First-principles data

Crystal; Symmetry; Case; Functional; Remark; Calculated band gap [eV]
tetragonal YIrSi₃; I4mm; -; r²SCAN; -; 0.0
rhombohedral BiSbAs₂; R3m; -; HSE; -; 0.0
tetragonal La₂FeIr₄Ge₃; P4̄m2; -; HSE; not the ground state; 0.0
orthorhombic K₂SnAs₂; Ibam; uniaxial strain ∥ [010]: -1.6%; SCAN; -; 1.2
tetragonal CdSnN₂; I4̄2d; -; HSE; -; 0.6
triclinic C₁₄H₁₆N₂O₆; P1̄; at 4 GPa; rVV10; doubtful: the cell isn't fully relaxed; 1.5
hexagonal Pt₅Cu; P6̄2m; strained +1.8% in shear between [0001] and [11̄00]; r²SCAN; -; 0.0
monoclinic BaSCl; C2/m; -; HSE; -; 3.2
W2Ta3Ni; P4/mmm; -; PBEsol+DMFT; -; 0.0
cubic Co₂FeAl; Fm3̄m; -; DFT-LDA; -; 0.0
trigonal Ba₂Ag₆In; P3̄m1; -; GGA-PBEsol; -; 0.0
trigonal Cd₄HgZnTe₆; P3m1; uniaxial strain ∥ [0001]: +2%; B3LYP; -; 1.3
trigonal Ti₂SeS; P3̄m1; -; PBEsol+DMFT; -; 0.0
BeHgZn3Se5; Imm2; -; GGA-PBEsol; -; 0.8
rhombohedral V₉Cr₄; R3̄m; using the V₉W₄ cell parameters; r²SCAN; doubtful; 0.0
monoclinic Fe₃CoMn₂; C2/m; (001) in-plane biaxial strain of +1.6%, no out-of-plane cell relaxation; HSEsol; -; 0.0